{"compound": "rock-salt ZnO", "space_group": "Fm-3m", "system": "neutral O interstitial, 32-atom cell, Zn-rich", "method": "WC", "remark": "doubtful: it includes the strain energy of another functional's geometry", "ΔE_f [eV]": 4.3}
{"compound": "ordered W₀.₅Mo₀.₅Se₀.₅Te₁.₅", "space_group": "Pm", "system": "2D form, 1 layer", "method": "r2SCAN+rVV10", "computed direct gap E_g,dir [eV]": 1.239}
{"compound": "ordered Ga₀.₆Al₀.₄N", "space_group": "R3m", "system": "neutral Al vacancy defect (site 2 of 2), 40-atom cell", "method": "r2SCAN meta-GGA", "average outward breathing displacement of the defect's nearest neighbours [Å]": 0.241, "largest host-atom relaxation distance [Å]": 0.273}
{"compound": "SnSrS₃", "space_group": "Pnma", "system": "(010) facet, 5.8 Å film", "method": "PET-OMAD-S+D3(BJ) (machine-learned potential)", "E_surf [J/m2]": 0.9}
{"compound": "α-TiCl₃", "space_group": "R3̄", "system": "2D form, 1 layer", "method": "DFT-LDA", "net magnetization [μB/atom]": 0.2}
{"compound": "CuGaS2", "space_group": "R-3m", "system": "Ge substituting for Ga, 1 in 7", "method": "vdW-DF", "remark": "doubtful: it includes the strain energy of another functional's geometry", "substitution energy [eV]": 0.5}
{"compound": "SnGe₂", "space_group": "P3m1", "system": "Al substituting for Ge (next to 4 Sn), 1 in 16", "method": "r2SCAN meta-GGA", "substitution energy [eV]": 0.4}
{"compound": "α-GeTe", "space_group": "R3m", "system": "Sb substituting for Ge, 1 in 16", "method": "vdW-DF-cx", "remark": "doubtful", "substitution energy [eV]": 0.6}
{"compound": "Al₂PtTa", "space_group": "Pmc2₁", "system": "(010) facet, 5.7 Å film", "method": "DFT (PBEsol)", "E_surf [J/m2]": 2.5}
{"compound": "FeSbO₄", "space_group": "Cmmm", "system": "neutral Sb vacancy defect, 24-atom cell, from the pure elements", "method": "optB88-vdW", "remark": "doubtful: it includes the strain energy of another functional's geometry", "ΔE_f [eV]": 5.2}
{"compound": "HfPdSi", "space_group": "Pnma", "system": "Sb substituting for Si, 1 in 8", "method": "DFT (PBEsol)", "remark": "doubtful: it includes the strain energy of another functional's geometry", "substitution energy [eV]": 1.5}
{"compound": "HgZnTe2", "space_group": "R3m", "system": "(11-20) surface, 6.7 Å film", "method": "DFT (PBEsol)", "ionisation energy [eV]": 5.1}
{"compound": "Hf₂LaKO₆", "space_group": "I4̄2m", "method": "r2SCAN meta-GGA", "lattice constant a [Å]": 5.702, "c-axis length [Å]": 8.307}
{"compound": "AgCo", "space_group": "R3̄m", "system": "(112̄0) facet, 5.3 Å film", "method": "DFT (PBEsol)", "net magnetization [μB/atom]": 0.9}
{"compound": "PtIrSi₂", "space_group": "Pmn2₁", "system": "Ge substituting for Si (site 1 of 2), 1 in 16", "method": "SevenNet-l3i5 (machine-learned potential)", "substitution energy [eV]": 0.5}
{"compound": "ordered Ga₀.₂Al₀.₈Sb", "space_group": "R3m", "system": "(112̄0) facet, 8.7 Å film", "measured": "Ga0.2Al0.8Sb (alloy, F-43m): band gap = 1.49 eV (300 K, cast ingot, p-type 8.6e17 to 2.8e18 cm-3, optical)", "method": "HSEsol", "computed direct gap E_g,dir [eV]": 1.751}
{"compound": "AgFeAs", "space_group": "P4/nmm", "method": "DFT (PBE)", "formation enthalpy [eV per atom]": 0.0}
{"compound": "ordered In₀.₅AlGa₀.₅O₃", "space_group": "R3", "method": "DFT (PBE)", "electron band mass [m₀]": 0.33}
{"compound": "AlKTe₂", "space_group": "I4/mcm", "system": "(101) facet, 8.0 Å film", "method": "PBE+D3", "ionisation energy [eV]": 4.7}
{"compound": "Bi₂TiZr₂Mg", "space_group": "Immm", "system": "(100) facet, 4.2 Å film", "method": "DFT (PBEsol)", "work function φ [eV]": 3.6}
{"compound": "BaCaTi2O6", "space_group": "P4/mmm", "method": "MACE-MPA-0 (machine-learned potential)", "average volume per atom [Å³/atom]": 12}
{"compound": "NbTiZrN₃", "space_group": "Imm2", "system": "neutral Zr vacancy defect, 30-atom cell", "method": "DFT-LDA", "D(E) averaged from about 0.4 eV below to about 0.4 eV above E_F [states/eV per atom]": 0.367}
{"compound": "alpha-cristobalite GeO2", "space_group": "P41212", "system": "(001) surface, 10.8 Å film", "method": "rSCAN", "remark": "doubtful: it includes the strain energy of another functional's geometry", "E_surf [J/m2]": 1.7}
{"compound": "ordered Sn₀.₂₅Si₀.₇₅C", "space_group": "P3m1", "system": "(112̄0) facet, 8.0 Å film", "method": "HSE06@PBE", "electron affinity χ [eV]": 4.4}